crystal, space group, theory, DOS at the Fermi level [per eV per atom]
orthorhombic Sc6Ag5Au, Cmmm, DFT (r2SCAN), 0.68
NiAs-type PtSn, P63/mmc, DFT (r2SCAN), 0.34
cubic Sc2NiIr, Fm-3m, DFT (r2SCAN), 0.54
MoCrNiRu, Pmmm, DFT (r2SCAN), 0.61
tetragonal Y4NiAl3, P4/mmm, DFT (r2SCAN), 0.35
tetragonal Zr2VRh, P4/mmm, DFT (r2SCAN), 0.88
rhombohedral Bi3CmRu4O14, R-3m, DFT (r2SCAN), 0.26
tetragonal YPt2CuAl, I-4m2, DFT (r2SCAN), 0.40